β-Si3N4(0001) terminated with 6.0 NH2 and 6.0 NH groups per nm², reaction N-H* + Ta(NtBu)(NEt2)3 → N-Ta(NtBu)(NEt2)2* + HNEt2 (first ligand exchange), 1.50 nm² surface cell by ωB97M-V//r2SCAN+rVV10 (remark: r2SCAN+rVV10 missed its lab check on barriers; includes a rearrangement after desorption) => energetic span of the reaction path, desorption included (largest rise from any state to a later one) 1.43 eV
regular near-interface Si–Si bond in SiO2/Si0.75Ge0.25(001) (Si0.75Ge0.25 pseudomorphic to Si), 1.6 Å into the Si0.75Ge0.25 from interface 1, total charge +1, reaction: Si-H-Si → Si-Si + H on a nearby anion by HISS (remark: one path at one site in one model; the products have a lower arrangement; not checked against measurements) => backward barrier 1.12 eV, energy difference between final and initial states, E_f − E_i 0.61 eV
hydroxylated monoclinic ZrO2(-111) with 4.5 bridging OH nm⁻², dicarbonyl(methylcyclopentadienyl)(nitrosyl)molybdenum adsorbed, 1.33 nm² supercell by r2SCAN+rVV10 (remark: not checked against measurements) => adsorption energy for molecular (undissociated) adsorption, negative if favourable -1.08 eV
amorphous In-Ga-Zn-O (In:Ga:Zn = 2:1:2), hydroxyl's H at interstitial H (charge -1; with two electrons trapped on metals) by HSE06 on r2SCAN geometries (remark: such values missed their lab check, which had only other elements; a learned potential made the glass; most sites may ionize in a larger cell; some sites aren't minima in HSE06; most sites include a lasting rearrangement of the glass; most sites are probably less stable than at charge +1) => arithmetic mean of the ²H C_Q magnitudes at the 3 sites where the O carrying the H is bound to 1 In and 2 Zn 0.241 MHz
amorphous In-Ga-Zn-O (In:Ga:Zn = 4:1:1), H atom (of a hydroxyl; nearest O at 0.974 and 1.88 Å; its O has In at 2.06 Å (which has 5 O), In at 2.12 Å (6 O)) at interstitial H (charge -1; as a hydroxyl; nearest metals Zn at 2.2 Å, In at 2.4 Å, In at 2.6 Å, Ga at 2.7 Å and Zn at 3.2 Å) by LAK on r2SCAN geometries (remark: such values missed their lab check, which had only other elements; a learned potential made the glass; the structure isn't a minimum in HSE06; metals trap two of the electrons, and in HSE06 such forms are almost never as stable as charge +1; includes a lasting rearrangement of the glass) => ²H quadrupolar coupling constant (C_Q) 0.261 MHz, asymmetry η_Q of the quadrupole coupling tensor 0.09
uncovered (111) face of copper, band of the C-H stretch of CH bonded to two C and Cu (one mode per cell) at the reacting site after the step aniline → NHPh* + H* (aniline dissociates at a bond to H), cell area 0.9 nm² by PBEsol (remark: the product may have lower forms) => ⟨d⟩ of the stretching bonds 1.101 Å
pristine (001) facet of C54-type TiSi2, surface Ti atom (bonded to 8 Si, and to N of the adsorbate; 0.1 Å below the adsorbate-free surface's top heavy atom) beside adsorbed atomic N, 0.64 nm⁻² coverage by RPBE ΔSCF on r2SCAN+rVV10 geometries (remark: its lab check passed, but had no case like this; the thin slab distorts; the surface is metastable, as it has a lower form; its calibration, in a metal, may not carry over) => binding energy of the Ti 2p3/2 photoemission line (zero at the Fermi level, calibrated using one measured line) 453.88 eV
amorphous In-Zn oxide (In:Zn = 1:1) by r2SCAN (remark: a learned potential made the glass; not checked against measurements) => average electron effective mass 0.194 m0
amorphous InGaZnO4, Ga atom (bonded to 4 O; 3.66 Å from the defect) at an O vacancy (charge 0; the missing O was bonded to 1 Ga and 2 Zn; nearest metals Zn at 1.8 Å, Zn at 2.4 Å, Ga at 3.5 Å, Zn at 3.6 Å and Zn at 3.6 Å) by HSE06 on r2SCAN geometries (remark: such values missed their lab check; a learned potential made the glass; it may ionize in a larger cell; includes a lasting rearrangement of the glass) => C_Q(⁷¹Ga) -7.8 MHz
solution-phase Si-Si bond oxidation of Si(OH)3-SiH3 (Si cluster model, oxidizer: H2O2, solvent: water), 1 M etchant, +2 explicit H2O, multi-step oxidation by DLPNO-CCSD(T)/CBS//B3LYP-D4 plus ωB97M-V/SMD solvation (remark: this method missed its lab check; the change with temperature is unreliable) => per-bond log10 TST rate (rate in s⁻¹) for 1 M etchant at T = 80 °C -1.7
Mg + Ag system (two neutral atoms in free space), lowest unrestricted SCF solution located by scalar-relativistic r2SCAN => S² expectation value at an internuclear distance of 0.2 Å 0.76, S² expectation value at an internuclear distance of 0.25 Å 0.76, S² expectation value at an internuclear distance of 0.3 Å 0.76, S² expectation value at an internuclear distance of 0.35 Å 0.77, S² expectation value at an internuclear distance of 0.4 Å 3.76, S² expectation value at an internuclear distance of 0.45 Å 3.76
gaseous TiCp(OH)2, name: (cyclopentadienyl)dihydroxotitanium by PBE0-D3(BJ)//ωB97X-D3(BJ) (remark: not checked against measurements; a ground state's spin is unsure) => electron affinity E(optimized neutral) − E(optimized anion) 0.00 eV, vertical detachment energy of the anion 0.62 eV
ScNiSn in Pnma, r2SCAN cell and atomic positions, with c > a > b by r2SCAN+SOC => average carrier speed at the Fermi level 4.66 ×10⁵ m/s
N dopant at the O site of amorphous Ga-Zn-O with cation ratio Ga:Zn = 2:1, O site, d(Ga–O) = 1.87, 1.90, 1.94 Å in the defect-free cell, E_F = E_CBM, chemical potentials from ½N2 and ½O2 by HISS (remark: a learned potential made the glass; not checked against measurements, and a related check on crystals missed; one site in one model) => E_form, charge state +1 7.02 eV, E_form, charge state -1 2.55 eV
amorphous In-Ga-Zn oxide (In:Ga:Zn = 1:1:2), Zn atom (bonded to 4 O; 3.16 Å from the defect) at an O vacancy (charge +2; the missing O was bonded to 2 In and 2 Zn; nearest metals Zn at 1.7 Å, In at 2.6 Å, Ga at 3.0 Å, Zn at 3.1 Å and Zn at 3.2 Å) by r2SCAN (remark: such values missed their lab check; a learned potential made the glass; includes a lasting rearrangement of the glass) => C_Q (e²qQ/h) of ⁶⁷Zn -15.0 MHz, asymmetry η_Q of the quadrupole coupling tensor 0.83
gaseous Ta(NMe2), name: (dimethylamido)tantalum by r2SCAN-D4//ωB97X-D3(BJ) (remark: not checked against measurements; not a one-electron transition, so may not be a spectrum's first strong band) => vertical ionization potential 6.45 eV